DFT results

compound & symmetry & functional & result \\
\hline
Y3Al4C5 & P3m1 & r2SCAN & ΔH$_f$ -0.35 eV per atom \\
ScGaO$_3$ & P6$_3$cm, hexagonal & r2SCAN & atomic volume 10.9 Å³/atom \\